crystal	symmetry	theory	remark	ΔEf [eV per atom]
TiBiTe2	P-6m2	rSCAN	-	-0.49
AlGa2P2As	No. 156	DFT (r2SCAN)	-	-0.55
Pd2PtZr	No. 123	r2SCAN+rVV10	-	-0.96
Ti3Nb3Ir2	Pmm2	DFT (r2SCAN)	-	-0.58
PtRhTa	No. 44	DFT (r2SCAN)	-	-0.65
InScN2	No. 31	DFT (r2SCAN)	-	-0.97
ZnCd2MgTe4	No. 160	MACE-MPA-0 (machine-learned potential)	-	-0.58
B3Sb2P	No. 36	r2SCAN+D3(BJ)	-	0.08
CdMnSe2	Pmm2	r2SCAN+rVV10	not the ground state	-0.80
TiRuCu4	F-43m	hybrid DFT (HSE06)	-	0.03
ZnMg5SSe2Te3	No. 6	DFT (PBEsol)	-	-0.93
Ag2GeS2Se	No. 36	hybrid DFT (HSE06)	-	-0.31
CeCuOS	P4/nmm	DFT (r2SCAN)	-	-2.20
Cu4W	No. 87	DFT (PBEsol)	-	0.37
RuW3	No. 71	RPA@r2SCAN	-	0.16
indium monobismuthide	No. 186	TM	-	0.15